Simulation summary

Calculations on K2Tl8Se5 (C2) with HSE yield a computed band gap of 0.62 eV.